Simulation summary

compound; space group; system; theory; low-frequency dielectric constant
Al3YO6; R3, #146; +2.25% strain along [0001], no Poisson relaxation; GGA-PBEsol; 14